Simulation summary

Task: estimate the DFT (PBEsol) result for monoclinic Hg$_2$MgTe$_3$ (space group Cc, No. 9).
Answer: formation energy per atom -0.36 eV atom⁻¹